C20H14F4N4O2 [P-1] by r²SCAN+rVV10 shifted to the HSE06 gap → onset of direct absorption at 1 per μm 4.83 eV, calculated onset above band gap 0.26 eV, onset of direct absorption at 10 per μm 5.10 eV, direct absorption at 589 nm 0.00 per μm, efficiency of an ideal solar cell 0.5 μm thick by direct absorption 0.0 %
Cl12Li2Sr5 [C2/m] by r²SCAN+rVV10 shifted to the HSE06 gap → onset of direct absorption at 1 per μm 6.39 eV, calculated onset above band gap 0.19 eV, onset of direct absorption at 10 per μm 7.25 eV, direct absorption at 589 nm 0.00 per μm, efficiency of an ideal solar cell 0.5 μm thick by direct absorption 0.0 %
K2Te2O5 [P21/c] by r²SCAN shifted to the HSE06 gap → onset of direct absorption at 1 per μm 4.78 eV, calculated onset above band gap 0.14 eV, onset of direct absorption at 10 per μm 4.87 eV, direct absorption at 589 nm 0.00 per μm, efficiency of an ideal solar cell 0.5 μm thick by direct absorption 0.0 %
HO3PSn [Cc] by r²SCAN+rVV10 shifted to the HSE06 gap → onset of direct absorption at 1 per μm 4.67 eV, calculated onset above band gap 0.26 eV, onset of direct absorption at 10 per μm 5.02 eV, direct absorption at 589 nm 0.00 per μm, efficiency of an ideal solar cell 0.5 μm thick by direct absorption 0.0 %
RbYbP4O12 [P21/c] by r²SCAN shifted to the HSE06 gap → onset of direct absorption at 1 per μm 5.04 eV, calculated onset above band gap 0.02 eV, onset of direct absorption at 10 per μm 11.36 eV, direct absorption at 589 nm 0.00 per μm, efficiency of an ideal solar cell 0.5 μm thick by direct absorption 0.0 %
F6Fr2KMn [I4/mmm] by r²SCAN+U shifted to the HSE06 gap → onset of direct absorption at 1 per μm 5.78 eV, calculated onset above band gap 2.19 eV, onset of direct absorption at 10 per μm 6.88 eV, direct absorption at 589 nm 0.00 per μm, efficiency of an ideal solar cell 0.5 μm thick by direct absorption 0.2 %
HfN2Zn [I-42d] by r²SCAN shifted to the HSE06 gap → onset of direct absorption at 1 per μm 4.13 eV, calculated onset above band gap 0.88 eV, onset of direct absorption at 10 per μm 4.53 eV, direct absorption at 589 nm 0.00 per μm, efficiency of an ideal solar cell 0.5 μm thick by direct absorption 0.0 %
MoO12Sc6 [R-3] by r²SCAN shifted to the HSE06 gap → onset of direct absorption at 1 per μm 3.93 eV, calculated onset above band gap 0.13 eV, onset of direct absorption at 10 per μm 4.01 eV, direct absorption at 589 nm 0.00 per μm, efficiency of an ideal solar cell 0.5 μm thick by direct absorption 0.1 %